DFT results

Langmuir–Hinshelwood reaction between Al(CH3CH(CH2)CH3)3* and TiBr4* giving Al(CH3CH(CH2)CH3)3Br* and TiBr3* on an Al-terminated γ-TiAl(110) slab; harmonic transition-state theory on rev-vdW-DF2 (remark: this method missed its lab check on barriers; the saddle is only one stage's, and another may be higher; DFT didn't follow the whole path); log10 of the forward rate constant in s⁻¹ (200 °C, per site at unit coverages) 8.2; log10 of the forward rate constant in s⁻¹ (300 °C, per site at unit coverages) 9.2; log10 of the forward rate constant in s⁻¹ (400 °C, per site at unit coverages) 9.9; log10 of the backward rate constant in s⁻¹ (300 °C, per site at unit coverages) 8.7
the gas-phase reaction Ti(NMe2)3(OAc) → Ti(NMe2)3 + OAc; a collision-limit estimate on ωB97M-V//PBE0-D3(BJ) (remark: not checked against measurements); log10 of an upper bound on the high-pressure rate constant in s⁻¹ (200 °C) -32.5; log10 of an upper bound on the high-pressure rate constant in s⁻¹ (300 °C) -23.3; log10 of an upper bound on the high-pressure rate constant in s⁻¹ (400 °C) -16.9
β-Si3N4(0001) bearing 6.0 NH2 groups and 6.0 NH groups per nm², reaction N-SiCl3* + N2H4 → N-SiCl2(NHNH2)* + HCl (co-reactant's ligand exchange; following N-H* + SiCl4 → N-SiCl3* + HCl; the grafted Si is bonded to one NH of the surface), periodic surface cell, 1.50 nm²; r2SCAN+rVV10 (remark: not checked against measurements; other bonds change too); reaction energy (from the separated reactants to the separated products) 0.32 eV; reaction energy (from the separated reactants to the adsorbed products, before desorption) -0.87 eV; desorption energy of the gaseous product 1.19 eV
Al in Fm-3m, Be on Al's site at the intrinsic stacking fault on (111); r2SCAN (VASP) (remark: not checked against measurements); segregation energy (on the site nearest the fault plane, negative if bound) 0.042 eV; segregation energy (on the lowest site near the fault, negative if bound) -0.006 eV